Task: estimate the r²SCAN result for vanadium at the Zr position in ZrGe2O6 in C2/c (1/4 substitution).
Answer: a 10.15 angstrom, length of lattice vector b 9.212 angstrom, c lattice constant 5.621 angstrom, mean dopant–neighbour distance over the 6 closest atoms 1.972 angstrom and atomic volume change ΔΩ/Ω0 -3.203 %